Calculated properties

[r2SCAN+rVV10] tetragonal Nb3Si2(100) grown on scheelite-type CaWO4(101) (remark: this method failed a lab check: work of separation): work of separation W_sep = 1.18 J/m^2
[r2SCAN+rVV10] tetragonal Sm2O2Te(103) grown on tetragonal CuGaSe2(101): work of separation W_sep = 0.579 J/m^2, closest atomic contact across the interface = 1.93 angstrom, interface dipole (ID) = -0.658 eV
[r2SCAN+rVV10] tetragonal Sn(100) grown on orthorhombic BaSiN2(010) (remark: this method failed a lab check: work of separation): work of separation W_sep = 0.580 J/m^2
[r2SCAN+rVV10] hexagonal BeO(11-20) grown on sillenite-type Bi12SiO20(100): work of separation W_sep = 1.01 J/m^2, closest atomic contact across the interface = 1.64 angstrom, interface dipole (ID) = 1.83 eV
[r2SCAN+rVV10] marcasite-type NiSb2(101) grown on hexagonal CdS(10-10) (remark: this method failed a lab check: work of separation): work of separation W_sep = 0.625 J/m^2
[r2SCAN+rVV10] Pb(111)/Sn-terminated Zr2SnC(0001) stack: work of separation W_sep = 1.49 J/m^2, W_adh (upper limit 2 × metal surface energy) = 0.931 J/m^2, θc = 0 °, interfacial distance = 3.06 angstrom
[r2SCAN+rVV10] MgCu2-type HfMo2(111) grown on body-centered cubic W(111), fit 3: work of separation W_sep = 5.36 J/m^2, closest atomic contact across the interface = 2.48 angstrom, contact potential across the interface = 0.697 eV
[r2SCAN+rVV10] R-3m RbDyS2(11-20) on R-3m GeSb2Te4(0001): work of separation W_sep = 0.303 J/m^2, closest atomic contact across the interface = 3.29 angstrom, interface dipole (ID) = -0.436 eV